First-principles data

A Cl atom (bonded to Si, and to Zr of the surface; one of 2 alike) of intact adsorbed SiCl4 on clean m-ZrO₂(1̄11) (coverage 0.75 per nm²) was studied in HSE06 ΔSCF on r2SCAN+rVV10 geometries (remark: its lab check passed, but had no case like this; at best metastable, as a reacted form is lower), where its Cl 2p3/2 binding energy (referenced to the vacuum level of the adsorbate-free surface, calibrated to one measured line) equals 204.28 eV.